First-principles data

AM05 gives the trigonal CaAlSiH(11-20) surface [P3m1] (8.2 Å slab) an electron affinity of 3.58 eV. PET-OMat-S (machine-learned potential) predicts that Mg2Hg2PbGe3As8 [C2] has a volume of 27.2 Å³/atom. SevenNet-0 (machine-learned potential) predicts that cubic Sc6Al2O [Fm-3m] has a volume of 18.6 Å³/atom. r2SCAN gives monoclinic TaMo [C2/m] a volume of 16.7 Å³/atom.